Calculated properties

According to revPBE+D3(BJ), HgLi₃ (Fm3̄m, no. 225) (under biaxial strain of +1.6% in the (110) plane) has a calculated energy band gap of 0.00 eV.
According to PBE+U, F₁₁FeKTi₂ (C2/m, no. 12) has a highest spin moment of any atom of 3.800 μ_B.
According to HSE06@PBE, a sheet of HfPt2SSe5 (-1% uniaxial strain along a shortest lattice vector) (remark: doubtful) has an EA of 4.56 eV.
According to DFT (PBE), Pb2ZrTiO6 (Pmm2) (remark: doubtful: it includes the strain energy of another functional's geometry) has an enthalpy of formation of -2.37 eV per atom.